DFT results

crystal & system & method & remark & result \\
\hline
Ge dangling bond back-bonded to two Ge and one O near the GeO$_2$/Ge(001) interface & 0.9 Å into the Ge from interface 1, total charge 0, reaction: among the atoms of Ge-Cl + H2O, a step that breaks Ge-Cl and O-H and forms Ge-O, Ge-Cl, Ge-O and O-H & RPBE & one path at one site in one model; a more direct path may be much lower; may include a change elsewhere in the stack; more than one step, with one saddle converged; not checked against measurements & energy of the transition state with respect to a lone neutral passivated site and a free H$_2$O molecule 1.07 eV \\
Si dangling bond back-bonded to three O atoms near the SiO$_2$/Si(001) interface & 3.1 Å into the amorphous SiO2 from interface 1, total charge 0, reaction: Si-Cl + H2O → Si-OH + HCl & RPBE & one path at one site in one model; the top is that of the reactants' approach, before the bond breaks; not checked against measurements & energy of the transition state with respect to a lone neutral passivated site and a free H$_2$O molecule 1.23 eV \\
Si DB backed by three C atoms near the 4H-SiC(11$\bar{2}$0)/SiO$_2$ interface & 0.8 Å into the 4H-SiC from interface 1, total charge 0, reaction: Si-H + H2O → Si-OH + H2 & HSE06 & one path at one site in one model; more than one step, with one saddle converged; not checked against measurements & energy of the transition state with respect to a lone neutral passivated site and a free H$_2$O molecule 1.58 eV \\
Si$_{0.5}$Ge$_{0.5}$(001)/SiO$_2$ interface with Si$_{0.5}$Ge$_{0.5}$ pseudomorphically strained to Si & Si dangling bond (backed by two Si and one Ge, a centre of the Pb family) near the interface, 0.9 Å into the Si0.5Ge0.5 from interface 1, total charge 0, reaction: Si-F + H2O → Si-OH + HF & HISS & one path at one site in one model; not checked against measurements & energy of the transition state with respect to a lone neutral passivated site and a free H$_2$O molecule 1.10 eV; energy of the final state with respect to the neutral passivated site alone and a free H$_2$O molecule 0.05 eV \\